Simulation summary

[MACE-MPA-0 (machine-learned potential)] Ta6GeSi [Pm-3, no. 200], +1% biaxial strain in the (001) plane: E(ε) − E(0) = 4.077 meV/atom, mean in-plane normal stress in the tension-positive convention = 3.832 GPa
[PBEsol] wurtzite magnesia [P6_3mc, no. 186], -1.6% uniaxial strain along [1-100]: E(ε) − E(0) = 1.047 meV/atom, uniaxial stress (+ tensile, − compressive) = -1.721 GPa
[PET-OMat-S (machine-learned potential)] Rb2MnSe2 [Ibam, no. 72], +3.6% shear strain between [010] and [100]: E(ε) − E(0) = 1.064 meV/atom, shear stress = 0.273 GPa
[r²SCAN+rVV10] Au4In3Sn [Pmm2, no. 25], -2.4% uniaxial strain along [001] (remark: doubtful): E(ε) − E(0) = 2.325 meV/atom
[PBEsol] cubic lead difluoride, -2.4% biaxial strain in the (001) plane: E(ε) − E(0) = 7.690 meV/atom, mean in-plane normal stress in the tension-positive convention = -2.835 GPa
[PET-MAD-S 1.6 (machine-learned potential)] Sn3SiGe4 [P3m1, no. 156], +1% uniaxial strain along [0001]: E(ε) − E(0) = 0.842 meV/atom, uniaxial stress (+ tensile, − compressive) = 0.959 GPa
[PBE] theta-aluminium oxide, +1% uniaxial strain along [010]: E(ε) − E(0) = 0.981 meV/atom, uniaxial stress (+ tensile, − compressive) = 3.224 GPa
[MACE-MPA-0 (machine-learned potential)] PtPdSi [P3m1, no. 156], +1.5% shear strain between [1-100] and [0001]: E(ε) − E(0) = 0.857 meV/atom, shear stress = 1.186 GPa